DFT results

compound  functional  result
substitutional Si at a top-layer Ru site of Al/Ru-terminated RuAl(110)  rev-vdW-DF2  height of Si above the clean surface's top atoms -0.12 Å; displacement of Si from the lattice site 0.11 Å; distance from Si to the nearest Al 2.63 Å; distance from Si to the nearest Ru 2.79 Å; Bader charge of Si -0.80 e; largest displacement of a host atom 0.21 Å
single Si dopant replacing a host atom 1.8 Å under the Cu(100) surface  rev-vdW-DF2  height of Si above the clean surface's top atoms -1.73 Å; displacement of Si from the lattice site 0.02 Å; distance from Si to the nearest Cu 2.51 Å; Bader charge of Si 0.19 e; largest displacement of a host atom 0.05 Å